First-principles data

- carbon dioxide-III (space group Cmce, No. 64): HISS (remark: doubtful: it includes the strain energy of another functional's geometry) energy relative to the Pa-3 phase 8.05 meV atom⁻¹
- carbon ditelluride (space group P-3m1, No. 164): LDA (remark: doubtful: it includes the strain energy of another functional's geometry) energy relative to the Pa-3 phase -93.88 meV atom⁻¹